formula  system  theory  remark  shortest P-Cu distance [Å]  Bader charge of the P solute [e]  expansion normal to the boundary, relative to the clean one [Å]
P in fcc Cu (at the Σ3 (111)[11̄0] coherent twin STGB)  replacing Cu, 3.01 solute atoms per nm²  r²SCAN  the solute's site lies off the boundary plane  2.51  -0.57  0.04